Simulation summary

When Ba₂ZnAs₂ (Ibam, #72) is calculated with DFT (r2SCAN), the density ρ is 5.29 g/cc, the formation energy with respect to competing phases is -64 meV/atom and the E_coh is 3.42 eV atom⁻¹. When Na₂HgHfF₈ (I-4, #82) is calculated with mBJ, the calculated minimum direct gap minus fundamental gap with the modified Becke–Johnson potential is 0.05 eV. We ran DFT (r2SCAN) on Cs₂GeF₆ (cesium hexafluorogermanate) (Fm-3m, #225) and found that its density ρ is 4.16 g/cc, its formation energy with respect to competing phases is -65 meV/atom and its E_coh is 4.19 eV atom⁻¹. In the lab, Cs2GeF6 (Fm-3m) shows a density of 4.1 g/cm³ (I1_1). When Sc₂ClF₅ (P2/m, #10) is calculated with hybrid DFT (HSE06), the calculated smallest direct gap is 6.10 eV. We ran DFT (r2SCAN) on CsNaCo₄As₄ (Amm2, #38) and found that its density ρ is 5.84 g/cc, its formation energy with respect to competing phases is 10 meV/atom, its E_coh is 3.54 eV atom⁻¹ and its total density of states (TDOS) at E_F is 0.35 per eV per atom. When Nd₃Pt₃Bi₄ (R3m, #160) is calculated with DFT (r2SCAN), the volume is 28 Å^3/atom. When Ba₄Bi₂S (I-42d, #122) is calculated with DFT-PBE, the net magnetic moment μ is 0.0 μB per atom. When BaVO₂ (P4/mmm, #123) is calculated with r²SCAN+U, the volume is 16 Å^3/atom.